First-principles data

Formula  Space group  Case  Theory  Remark  Electron work function [eV]
Ga3NAsSb  Imm2  (010) surface, 3.9 Å film  r2SCAN  doubtful  4.09
WReS2Se2  Cm  two-dimensional crystal, layer count 1  r2SCAN+D3(BJ)  doubtful  4.28
uranium diarsenide  Pnma  (0 1 0) face, slab thickness = 5.7 Å  PBEsol  -  4.32
L10 AuCu  P4/mmm  (101) surface, 15.5 Å film  WC  -  5.16